First-principles data

With HSE06 on r2SCAN geometries, we obtain for an In atom (bonded to 5 O at 2.07 to 2.31 Å) in amorphous 2:2:1 indium-gallium-zinc oxide (quenched sample no. 5, free of defects) (remark: such values missed their lab check, which had only other elements; a learned potential made the glass) a ¹¹⁵In NQCC (C_Q) of 93 MHz.

With HSE06 on r2SCAN geometries, we obtain for an In atom (bonded to 5 O and 1 H; to 6 O without the defect; 2.02 Å from the defect) at an O vacancy holding one H (charge -1; as H on metal; the missing O was bonded to 2 In and 2 Zn; nearest metals In at 2.1 Å, Zn at 2.2 Å, Zn at 2.3 Å, In at 2.4 Å and In at 2.8 Å) in amorphous In-Ga-Zn oxide (In:Ga:Zn = 4:2:3) (remark: such values missed their lab check, which had only other elements; a learned potential made the glass; it may ionize in a larger cell; metals trap two of the electrons, and in HSE06 such forms are almost never as stable as charge +1) a ¹¹⁵In NQCC (C_Q) of 190 MHz.

With HSE06 on r2SCAN geometries, we obtain for an In atom (bonded to 6 O; 3.46 Å from the defect) at interstitial H (charge -1; as H on metal; nearest metals Zn at 1.6 Å, In at 2.1 Å, Zn at 2.8 Å, In at 3.0 Å and Ga at 3.3 Å) in amorphous InGaZnO4 (remark: such values missed their lab check, which had only other elements; a learned potential made the glass; usually not the lowest form at this charge; the sign means little, as η is near 1) a ¹¹⁵In NQCC (C_Q) of 208 MHz.

With DFT-r2SCAN, we obtain for an In atom (bonded to 5 O; 2.93 Å from the defect) at interstitial H (charge -1; as a hydroxyl; nearest metals In at 2.4 Å, In at 2.5 Å, In at 2.6 Å, In at 2.7 Å and In at 2.9 Å) in amorphous 10:1:1 indium-gallium-zinc oxide (remark: such values missed their lab check, which had only other elements; a learned potential made the glass; the structure isn't a minimum in HSE06; it may ionize in a larger cell; metals trap two of the electrons, and in HSE06 such forms are almost never as stable as charge +1; includes a lasting rearrangement of the glass) a ¹¹⁵In NQCC (C_Q) of -204 MHz and a η_Q of 0.54.

Calculations on an In atom (bonded to 6 O; 3.88 Å from the defect) at interstitial H (charge -1; as a hydroxyl; nearest metals Zn at 2.3 Å, Zn at 2.5 Å, Zn at 2.6 Å, In at 2.9 Å and Zn at 2.9 Å) in amorphous 1:1:2 indium-gallium-zinc oxide with LAK on r2SCAN geometries (remark: such values missed their lab check, which had only other elements; a learned potential made the glass; it may ionize in a larger cell; metals trap two of the electrons, and in HSE06 such forms are almost never as stable as charge +1; includes a lasting rearrangement of the glass) yield a ¹¹⁵In NQCC (C_Q) of -175 MHz.

With DFT-r2SCAN, we obtain for an In atom (bonded to 5 O; 3.87 Å from the defect) at an O vacancy (charge 0; the missing O was bonded to 2 In and 1 Ga; nearest metals In at 1.7 Å, In at 1.8 Å, Ga at 2.4 Å, In at 3.0 Å and Ga at 3.4 Å) in amorphous 3:2:1 indium-gallium-zinc oxide (remark: such values missed their lab check, which had only other elements; a learned potential made the glass) a ¹¹⁵In NQCC (C_Q) of 168 MHz and a η_Q of 0.30.

Calculations on an In atom (bonded to 5 O; 3.16 Å from the defect) at an O vacancy (charge +2; the missing O was bonded to 3 In; nearest metals In at 2.5 Å, In at 2.9 Å, In at 3.2 Å, In at 3.6 Å and In at 3.8 Å) in a-In2O3 with LAK on r2SCAN geometries (remark: such values missed their lab check, which had only other elements; a learned potential made the glass; includes a lasting rearrangement of the glass; the sign means little, as η is near 1) yield a ¹¹⁵In NQCC (C_Q) of 327 MHz.

Calculations on an In atom (with a share of the trapped electrons; neighbours O at 2.13, 2.14, 2.14 and 2.21 Å; nearest metal Zn at 2.66 Å; 2.18 Å from the defect) at an O vacancy (charge 0; the missing O was bonded to 1 In and 3 Zn; nearest metals Zn at 1.6 Å, Zn at 1.7 Å, In at 2.2 Å, Zn at 2.6 Å and Zn at 3.1 Å) in a-In-Zn-O (cation ratio In:Zn = 1:5) with DFT-r2SCAN (remark: such values missed their lab check, which had only other elements; a learned potential made the glass; the sign means little, as η is near 1) yield a ¹¹⁵In NQCC (C_Q) of 134 MHz and a η_Q of 0.93.

With LAK on r2SCAN geometries, we obtain for an In atom (with a share of the trapped electrons; neighbours O at 2.11, 2.16, 2.26 and 2.28 Å; nearest metal In at 2.72 Å; 4.43 Å from the defect) at interstitial H (charge -1; as a hydroxyl; nearest metals Ga at 2.3 Å, In at 2.5 Å, In at 2.5 Å, In at 2.8 Å and Ga at 2.9 Å) in amorphous In-Ga-Zn oxide (In:Ga:Zn = 3:1:1) (remark: such values missed their lab check, which had only other elements; a learned potential made the glass; it may ionize in a larger cell; metals trap two of the electrons, and in HSE06 such forms are almost never as stable as charge +1; includes a lasting rearrangement of the glass) a ¹¹⁵In NQCC (C_Q) of -299 MHz and a η_Q of 0.51.

With LAK on r2SCAN geometries, we obtain for an In atom (bonded to 5 O; to 6 O without the defect; 3.96 Å from the defect) at interstitial H (charge -1; as a hydroxyl; nearest metals Ga at 2.5 Å, In at 2.7 Å, Ga at 2.8 Å, In at 3.1 Å and Ga at 3.3 Å) in amorphous In-Ga oxide (In:Ga = 1:1) (remark: such values missed their lab check, which had only other elements; a learned potential made the glass; it may ionize in a larger cell; metals trap two of the electrons, and in HSE06 such forms are almost never as stable as charge +1; includes a lasting rearrangement of the glass) a ¹¹⁵In NQCC (C_Q) of 229 MHz.

With DFT-r2SCAN, we obtain for an In atom (bonded to 6 O at 2.06 to 2.23 Å) in a-In-Zn-O (cation ratio In:Zn = 1:1) (quenched sample no. 1, free of defects) (remark: such values missed their lab check, which had only other elements; a learned potential made the glass) a ¹¹⁵In NQCC (C_Q) of 149 MHz and a η_Q of 0.38.

Calculations on an In atom (bonded to 5 O; 3.00 Å from the defect) at interstitial H (charge -1; as a hydroxyl; nearest metals Ga at 2.5 Å, Zn at 2.5 Å, Ga at 2.6 Å, In at 3.0 Å and Zn at 3.4 Å) in amorphous 1:3:2 indium-gallium-zinc oxide with DFT-r2SCAN (remark: such values missed their lab check, which had only other elements; a learned potential made the glass; metals trap two of the electrons, and in HSE06 such forms are almost never as stable as charge +1; the sign means little, as η is near 1) yield a ¹¹⁵In NQCC (C_Q) of -216 MHz and a η_Q of 0.95.

Calculations on an In atom (bonded to 6 O at 2.10 to 2.31 Å) in a-In-Zn-O (cation ratio In:Zn = 1:3) (quenched sample no. 2, free of defects) with HSE06 on r2SCAN geometries (remark: such values missed their lab check, which had only other elements; a learned potential made the glass) yield a ¹¹⁵In NQCC (C_Q) of 166 MHz.

With LAK on r2SCAN geometries, we obtain for an In atom (bonded to 5 O; to 6 O without the defect; 2.51 Å from the defect) at an O vacancy holding one H (charge +1; as H on metal; the missing O was bonded to 3 In and 1 Zn; nearest metals In at 2.0 Å, In at 2.4 Å, In at 2.5 Å, Zn at 2.9 Å and In at 3.4 Å) in amorphous 5:1:3 indium-gallium-zinc oxide (remark: such values missed their lab check, which had only other elements; a learned potential made the glass; the structure isn't a minimum in HSE06) a ¹¹⁵In NQCC (C_Q) of -95 MHz.

Calculations on an In atom (bonded to 6 O at 2.12 to 2.24 Å) in amorphous 4:1:1 indium-gallium-zinc oxide (quenched sample no. 2, free of defects) with LAK on r2SCAN geometries (remark: such values missed their lab check, which had only other elements; a learned potential made the glass) yield a ¹¹⁵In NQCC (C_Q) of 136 MHz.

Calculations on an In atom (bonded to 6 O; 2.18 Å from the defect) at an O vacancy (charge +2; the missing O was bonded to 3 In; nearest metals In at 2.2 Å, In at 2.3 Å, In at 2.3 Å, In at 3.6 Å and In at 3.6 Å) in a-In-Ga-O (cation ratio In:Ga = 3:1) with HSE06 on r2SCAN geometries (remark: such values missed their lab check, which had only other elements; a learned potential made the glass) yield a ¹¹⁵In NQCC (C_Q) of 111 MHz.

Calculations on an In atom (bonded to 6 O; 2.82 Å from the defect) at an O vacancy holding two H (charge +2; as one H on metal and a hydroxyl; the missing O was bonded to 4 In; nearest metals In at 2.1 Å, In at 2.2 Å, In at 2.7 Å, In at 3.1 Å and In at 3.5 Å) in a-In-Zn-O (cation ratio In:Zn = 2:1) with HSE06 on r2SCAN geometries (remark: such values missed their lab check, which had only other elements; a learned potential made the glass) yield a ¹¹⁵In NQCC (C_Q) of -160 MHz.

With LAK on r2SCAN geometries, we obtain for an In atom (bonded to 6 O; 3.14 Å from the defect) at interstitial H (charge -1; as a hydroxyl; nearest metals Ga at 2.4 Å, In at 2.7 Å, In at 2.9 Å, Zn at 2.9 Å and In at 3.1 Å) in amorphous 2:1:1 indium-gallium-zinc oxide (remark: such values missed their lab check, which had only other elements; a learned potential made the glass; the structure isn't a minimum in HSE06; it may ionize in a larger cell; metals trap two of the electrons, and in HSE06 such forms are almost never as stable as charge +1; includes a lasting rearrangement of the glass) a ¹¹⁵In NQCC (C_Q) of 226 MHz.